Computed values

- bilayer of α-In2Se3-type In2Te3 (fourfold side up) on α-In2Se3-type In2Te3 (fourfold side down) in AbBcA CaBbC stacking, stacking sequence read from the bottom up, capital letters denote anions: HSE06-D3(BJ) on r²SCAN+rVV10 geometries (remark: not checked against measurements; a layer's own planes slip at some shifts, so it may keep its form only by symmetry; sensitive to the layer spacing, which this method didn't relax) energy relative to the AbBcA BcAaB stacking 40.69 meV per unit cell